{"formula": "surface reaction RhHCl₂(ads) + H(ads) → RhCl₂(ads) + H₂(ads) on Rh(111)", "xc": "r2SCAN+rVV10//rev-vdW-DF2", "remark": "the same calculation in rev-vdW-DF2 missed its lab check; only an estimate, as no saddle converged; the slab's lower magnetic state isn't used", "activation barrier from the separately adsorbed reactants [eV]": 0.48}
{"formula": "amorphous indium gallium zinc oxide with an atomic ratio of In:Ga:Zn = 5:1:6", "case": "In atom (bonded to 6 O; 3.93 Å from the defect) at an O vacancy holding two H (charge 0; as two H on metals; the missing O was bonded to 1 In, 1 Ga and 1 Zn; nearest metals Zn at 1.9 Å, Ga at 1.9 Å, In at 2.3 Å, Zn at 3.4 Å and Zn at 3.5 Å)", "xc": "HSE06 on r2SCAN geometries", "remark": "such values missed their lab check, which had only other elements; a learned potential made the glass", "quadrupole coupling C_Q of ¹¹⁵In [MHz]": 134}
{"formula": "Ga-substituted 3C-SiC (F-43m) at a doping level of 1.5×10²¹ atoms/cm³ (3.12% of C lattice positions)", "case": "neutral dopants in a periodic supercell, undoped r2SCAN lattice parameters, without SOC", "xc": "HSE06 on r2SCAN geometries", "remark": "not checked against measurements; the valence band edge is ill-defined", "shift on doping of the lowest level into which the valence band edge splits (majority spin) [eV]": -0.318, "spectral weight of the lowest level into which the valence band edge splits (majority spin) [%]": 71, "shift on doping of the second-lowest level into which the valence band edge splits (majority spin) [eV]": 1.076, "spectral weight of the second-lowest level into which the valence band edge splits (majority spin) [%]": 26}
{"formula": "missing oxygen atom in amorphous In-Ga-Zn oxide with In, Ga and Zn in the atomic ratio 1:4:1", "case": "EF at CBM, ½O₂ as reference state, 174-atom structure no. 2", "xc": "DD-PBE0", "remark": "a learned potential made the glass; not checked against measurements", "formation energy at the most stable site (charge +2) [eV]": 3.99, "formation energy at the most stable site (charge 0) [eV]": 2.75}
{"formula": "wurtzite Al₀.₆₇Sc₀.₃₃N(0001) capacitor with short-circuited Al(111) electrodes", "case": "8 cation planes thick, ordered alloy with zigzag chains of the rarer cation, fcc Al strained to fit the film, abrupt single-domain model, with 1/3 N removed and 1/3 O added for each outermost cation at its top interface, polarized away from the top interface, at the interface that the polarization points away from", "xc": "r2SCAN+rVV10", "remark": "not checked against measurements", "greatest height of the film's O beyond its outermost cations [Å]": -0.04}
{"formula": "amorphous indium gallium zinc oxide with an atomic ratio of In:Ga:Zn = 3:1:1", "case": "O atom (neighbours Ga at 1.81 Å (which has 5 O), In at 2.13 Å (6 O), In at 2.18 Å (6 O)), quenched structure 1, no defects, broadening of 1 eV, energy axis shifted so the ZnO peak matches experiment", "xc": "LAK with a full core hole on r2SCAN geometries", "remark": "not checked against measurements; a learned potential made the glass", "peak cross-section of the O K-edge absorption (1st of 2 peaks) [Mb]": 1.26, "peak cross-section of the O K-edge absorption (2nd of 2 peaks) [Mb]": 0.81}
{"formula": "Cu₂O(100) with 5.6 bridging OH/nm² (model of native copper oxide)", "case": "reaction Ru(tmm)(CO)3 → Ru(tmm)(CO)2* + CO (Ru(tmm)(CO)3 = tricarbonyl(trimethylenemethane)ruthenium) at a full inhibitor layer of acetylacetone (enol) (bound by Hacac + OH* → C5H7O2* + H2O; 2.8 per nm²), less one molecule per cell,, 1.43 nm² slab cell, gas phase at 10 Pa", "xc": "transition-state theory on r2SCAN+rVV10", "remark": "not checked against measurements; from a constrained structure, not a true saddle; with estimated vibrations", "log10 of the net rate per site in s⁻¹, ignoring competing reactions (150 °C)": -11.9, "log10 of the net rate per site in s⁻¹, ignoring competing reactions (250 °C)": -9.9, "log10 of the net rate per site in s⁻¹, ignoring competing reactions (350 °C)": -8.5}
{"formula": "aqueous-phase rupture of the Ge–N linkage in Ge(OH)₃-NH₂, a molecular model of surface-oxidised germanium nitride, by HF together with H₃O⁺", "case": "3 extra explicit H2O, [preassociated etchant] = 1 M, associative mechanism", "xc": "PBE0-D3(BJ)/SMD//B3LYP-D4", "remark": "this method missed its lab check", "Gibbs energy barrier at 25 °C (largest rise from the reactants or any minimum reached first) [kJ/mol]": 55.2, "log10 of the Eyring rate per bond in s⁻¹ (25 °C, 1 mol/L of preassociated etchant)": 3.1}
{"formula": "elementary step *TiF → *Ti + *F on the Al-terminated (110) surface of Al₃Ti", "xc": "optB88-vdW//rev-vdW-DF2", "remark": "the same calculation in rev-vdW-DF2 missed its lab check", "activation barrier from the adsorbed reactant [eV]": 1.01}
{"formula": "amorphous Si₃₆N₂₂C₂₈H₅₄ (SiCN:H, [H] = 39 at.%)", "case": "reaction Si-H + H2 → Si-H + H2 of one molecule with one Si-H bond, at one 1.49 Å bond picked for a low transition state, with the attacked Si bonded to 1 H, 2 N and 1 C, and the leaving H to 1 Si, in the product", "xc": "r2SCAN+rVV10", "remark": "the glass is a bond-switching model", "Bader charge of the attacked Si [e]": 2.89, "Bader charge of the molecule's attacking H [e]": -0.69}
{"formula": "low-density a-InGaZnO₄ model with ρ = 5.24 g·cm⁻³", "case": "O atom (bonded to 3 In and 1 Zn at 2.04 to 2.24 Å), pristine, quenched model 6", "xc": "HSE06 on r2SCAN geometries", "remark": "such values missed their lab check; a learned potential made the glass", "quadrupole coupling C_Q of ¹⁷O [MHz]": 2.08}
{"formula": "wurtzite InN", "sg": "P63mc", "case": "O on N's site, charge +1", "xc": "DFT (PBEsol)", "distance from O to In (the 4 nearest In) [Å]": 2.23}
{"formula": "the gas-phase dissociation Mg(vinyl)Cl → MgCl + C2H3", "xc": "PBE0-D3(BJ)//ωB97X-D3(BJ)", "remark": "not checked against measurements", "bond dissociation energy at 0 K [eV]": 2.86}
{"formula": "gas-phase reaction SiHMe3 + H2O → SiMe3(OH) + H2", "xc": "PBE0-D3(BJ)", "magnitude of the transition state's imaginary frequency [cm-1]": 974, "O-H distance in the transition state (breaking bond) [Å]": 1.098, "Si-H distance in the transition state (breaking bond) [Å]": 1.785, "H-H distance in the transition state (forming bond) [Å]": 1.163, "Si-O distance in the transition state (forming bond) [Å]": 1.946}
{"formula": "amorphous indium gallium zinc oxide with an atomic ratio of In:Ga:Zn = 3:1:2", "case": "In atom (with a share of the trapped electrons; neighbours O at 2.11, 2.19, 2.27 and 2.34 Å; nearest metal Zn at 2.88 Å; 1.99 Å from the defect) at an O vacancy (charge 0; the missing O was bonded to 2 In and 2 Zn; nearest metals Zn at 1.7 Å, In at 2.0 Å, Zn at 2.3 Å, In at 2.5 Å and In at 3.2 Å)", "xc": "r2SCAN meta-GGA", "remark": "such values missed their lab check, which had only other elements; a learned potential made the glass; it may ionize in a larger cell", "quadrupole coupling C_Q of ¹¹⁵In [MHz]": -217, "field-gradient asymmetry η": 0.35}
{"formula": "cubic scandium sesquioxide", "sg": "Ia-3", "case": "substitutional F on the O site, charge -1, atom: Sc with 5 O at 2.04 to 2.26 Å and 1 F at 2.60 Å, 2.6 Å from the defect", "xc": "r2SCAN ΔSCF", "remark": "such values missed their lab check, which had only other elements", "core-level Sc 2p binding-energy shift (relative to the same site in the perfect crystal) [eV]": -2.37, "core-level Sc 2p binding-energy shift (relative to the mean over Sc's sites in the perfect crystal) [eV]": -2.40, "initial-state part of the Sc 2p shift (relative to the same site in the perfect crystal) [eV]": -1.16, "final-state (screening) part of the Sc 2p shift (relative to the same site in the perfect crystal) [eV]": -1.21}
{"formula": "H diffusion in Mo toward the stepped (321) surface", "case": "the most weakly bound atom of an adsorbed layer of 14.4 H atoms/nm² (8 per cell), with the others left on the surface, from its most stable site up to 2.15 Å deep to that on the surface, no tunneling", "xc": "RPBE + harmonic transition-state theory on rescaled rev-vdW-DF2 geometries and vibrations", "remark": "not checked against measurements; almost no barrier, so only a formal rate", "log10 of the rate constant in s⁻¹ (200 °C)": 13.0, "log10 of the rate constant in s⁻¹ (300 °C)": 13.1, "log10 of the rate constant in s⁻¹ (400 °C)": 13.1}
{"formula": "COS/hydroxylated α-Al₂O₃(0001), bridging OH density 15.3 nm⁻²", "case": "associative (non-dissociative) adsorption at 0.73 nm⁻²", "xc": "rev-vdW-DF2//r2SCAN+rVV10", "remark": "not checked against measurements", "adsorption energy (negative if bound) [eV]": -0.30}
{"formula": "diamond-cubic germanium", "case": "O at a substitutional site, charge state -1, 1 unpaired electron, off-center O, resembling a vacancy-interstitial pair, phonon-carrier scattering neglected", "xc": "r2SCAN + T-matrix and Boltzmann transport", "remark": "this method missed its lab check on dopants that give free carriers; leaves out scattering by the defect's spin or reorientation; rough, as an atom is too loosely held to be harmonic", "threshold defect concentration (lowering the lattice thermal conductivity at 300 K by 10%) [cm⁻³]": 2.7e+18, "threshold defect concentration (lowering the lattice thermal conductivity at 300 K by 50%) [cm⁻³]": 4.7e+19}
{"formula": "gas-phase dissociative ionization e⁻ + WF5(OtBu) → WF5⁺ + OtBu + 2 e⁻", "xc": "PBE0-D3(BJ)//ωB97X-D3(BJ)", "remark": "not checked against measurements", "thermochemical threshold energy at 0 K [eV]": 13.03}
{"formula": "In2O3 (Ia-3) with W on 6.25% of the In sites (1.9×10²¹ cm⁻³)", "case": "periodic array of neutral dopants, site beside 6 O, at the undoped r2SCAN lattice, site symmetry 2, no spin-orbit coupling", "xc": "LAK on r2SCAN geometries", "remark": "the same calculation in HSE06 missed its lab check; another form is close in energy, and other methods may prefer it", "rise of the absorption edge (undoped host with as many electrons in rigid bands) [eV]": 1.680, "optical effective mass (undoped host with as many electrons in rigid bands) [m_e]": 0.463, "unscreened plasma energy (undoped host with as many electrons in rigid bands) [eV]": 2.39}
{"formula": "SrCa₂In₂Ge", "sg": "Cmcm", "case": "relaxed using the r2SCAN functional, a the shortest axis and c the longest", "xc": "LAK", "mean Fermi velocity [×10⁵ m/s]": 5.39}
{"formula": "the aqueous equilibrium [Cu(NH3)(H2O)2]⁺ + NH3 ⇌ [Cu(NH3)2]⁺ + 2 H2O", "xc": "DLPNO-CCSD(T)/CBS//B3LYP-D4 plus ωB97M-V/SMD solvation with no outer waters", "remark": "the same calculation in ωB97M-V/SMD missed its lab check; the method's mean absolute error on like measurements is 9.5 log units", "log10 of the binding constant at 25 °C": 10.6}
{"formula": "Na-Ga co-doped wurtzite ZnO with 8.33% Na and 8.33% Ga on the cation sites", "case": "fully relaxed, single Zn₄₀Na₄Ga₄O₄₈ SQS, single domain", "xc": "DFT (PBEsol)", "remark": "the same calculation in r2SCAN+rVV10 missed its lab check; the gap is narrow, which makes responses unsure", "piezoelectric constant d33 [pm/V]": 13.8, "piezoelectric constant d31 [pm/V]": -6.4, "piezoelectric constant d15 [pm/V]": -13.2, "piezoelectric constant d33,f of a clamped film (along c) [pm/V]": 6.97}
{"formula": "N-doped m-Hf₀.₅Zr₀.₅O₂ (P21/c), 6.25% of anion sites substituted, with 3.12% compensating O vacancies", "case": "stress-free, Hf₁₆Zr₁₆O₅₈N₄ SQS supercell, one configuration", "xc": "DFT (PBEsol)", "remark": "not checked against measurements", "shortest edge of the pseudocubic cell [Å]": 5.134, "middle edge of the pseudocubic cell [Å]": 5.185, "longest edge of the pseudocubic cell [Å]": 5.300}
{"formula": "gas-phase reaction BMe2(NiPr2) → BMe2(NHiPr) + propene", "xc": "r2SCAN-D4//PBE0-D3(BJ)", "remark": "not checked against measurements", "activation enthalpy at 298 K (one step) [kJ/mol]": 307.7}
{"formula": "gas-phase reaction Ge2H6 → GeH(GeH3) + H2", "xc": "transition-state theory on ωB97M(2)//PBE0-D3(BJ)", "remark": "not checked against measurements", "log10 of the high-pressure rate constant in s⁻¹ (200 °C)": -7.7, "log10 of the high-pressure rate constant in s⁻¹ (300 °C)": -3.8, "log10 of the high-pressure rate constant in s⁻¹ (400 °C)": -1.0}
{"formula": "Sn-doped wurtzite ZnO with Sn on 4.17% of cation sites and charge-compensating vacancies on 4.17% of cation sites", "case": "stress-free, Zn₄₄Sn₂O₄₈ SQS supercell, one configuration", "xc": "DFT-LDA", "remark": "not checked against measurements; the gap is narrow, which makes responses unsure", "electromechanical coupling kt² [%]": 14.9}
{"formula": "Ru (elemental ruthenium)", "sg": "Fm-3m", "case": "stretched along [111], otherwise unconstrained", "xc": "r2SCAN meta-GGA", "remark": "past the first instability in r2SCAN", "strain energy (at 20% tensile strain) [meV/atom]": 604.5, "strain energy (at 22.5% tensile strain) [meV/atom]": 707.5, "strain energy (at 25% tensile strain) [meV/atom]": 807.1}
{"formula": "amorphous indium gallium zinc oxide with an atomic ratio of In:Ga:Zn = 4:2:3", "case": "In atom (neighbours O at 2.08, 2.11, 2.16, 2.18 and 2.23 Å; nearest metal In at 3.30 Å; 2.34 Å from the defect) at an O vacancy (charge +1; the missing O was bonded to 4 In; nearest metals In at 2.2 Å, In at 2.3 Å, In at 2.4 Å, In at 2.5 Å and In at 3.2 Å)", "xc": "r2SCAN meta-GGA", "remark": "not checked against measurements; a learned potential made the glass; it may ionize in a larger cell; this method's Ga and In couplings were 30 to 70% too small in two measured radicals; the isotropic part lacks core polarization; this form is never the stable one in HSE06", "isotropic ¹¹⁵In hyperfine coupling [MHz]": 452, "principal ¹¹⁵In hyperfine value (smallest in size) [MHz]": 441, "principal ¹¹⁵In hyperfine value (middle in size) [MHz]": 442, "principal ¹¹⁵In hyperfine value (largest in size) [MHz]": 473}
{"formula": "amorphous Ga-Zn oxide (Ga:Zn = 5:1)", "case": "O atom (bonded to 3 Ga; 2.50 Å from the defect) at an O vacancy holding one H (charge -1; as H on metal; the missing O was bonded to 2 Ga and 1 Zn; nearest metals Ga at 1.2 Å, Ga at 1.8 Å, Zn at 2.5 Å, Ga at 3.3 Å and Ga at 3.3 Å)", "xc": "r2SCAN meta-GGA", "remark": "such values missed their lab check; a learned potential made the glass; metals trap two of the electrons, and in HSE06 such forms are almost never as stable as charge +1", "quadrupole coupling C_Q of ¹⁷O [MHz]": 5.25, "field-gradient asymmetry η": 0.67}
{"formula": "amorphous In-Zn oxide (In:Zn = 1:2)", "case": "In atom (bonded to 6 O; 3.69 Å from the defect) at an O vacancy holding two H (charge +2; as one H on metal and a hydroxyl; the missing O was bonded to 2 In and 2 Zn; nearest metals Zn at 1.9 Å, In at 2.0 Å, In at 2.3 Å, Zn at 3.0 Å and Zn at 3.5 Å)", "xc": "r2SCAN meta-GGA", "remark": "not checked against measurements; a learned potential made the glass; without the cell's charged background, about 0.2 eV higher per unit of positive charge; with the core hole its sign may differ", "initial-state In 1s binding-energy shift (relative to its element's mean in the defect-free film) [eV]": -0.07, "initial-state In 1s binding-energy shift (relative to the same atom without the defect) [eV]": -0.02}